formula	symmetry	system	theory	result
h-BN	P63/mmc	B on N's site next to a vacancy of N, at the measured lattice, charge 0, spin 1/2, about Cs symmetry	PBEsol on HSE06 geometries	combined contribution of all boron atoms to the net spin magnetisation 0.81 electrons; combined contribution of all nitrogen atoms to the net spin magnetisation 0.19 electrons
wurtzite GaN	P63mc	B on Ga's site next to Be on Ga's site, charge 0, spin 1/2, about Cs symmetry	PBEsol on HSE06 geometries	combined contribution of all boron atoms to the net spin magnetisation -0.01 electrons; combined contribution of all beryllium atoms to the net spin magnetisation 0.01 electrons; combined contribution of all gallium atoms to the net spin magnetisation 0.01 electrons; combined contribution of all nitrogen atoms to the net spin magnetisation 0.99 electrons